{"compound": "Cu5Ca4O10", "space_group": "Cmme", "method": "r2SCAN+U", "E_f [eV/atom]": -1.85}